DFT results

compound & system & theory & remark & result \\
\hline
gaseous YCl3(SMe2) & name: trichloro(dimethyl sulfide)yttrium & B2GP-PLYP-D3(BJ)//ωB97X-D3(BJ) & not checked against measurements & vertical IP 10.68 eV; adiabatic ionization energy 9.35 eV; adiabatic electron affinity (AEA) with the anion as a loose complex of fragments 1.32 eV \\
gas-phase ligand exchange Ir(acac)(CO)2 + AlH3 → IrH(CO)2 + AlH2(acac) & acac: acetylacetonate & ωB97X-D3(BJ) & - & length of the first reactant's iridium–oxygen bond undergoing reaction 2.04 Å; BO_Mayer(Ir–O) of the reacting bond in reactant 1 0.94; Hirshfeld charge q_Ir in reactant 1 0.09 e; reacting Al-H bond distance in reactant 2 1.59 Å; Mayer bond index for the Al-H bond that reacts in the second reactant 0.95; q_Hirshfeld(Al) in reactant 2 0.49 e \\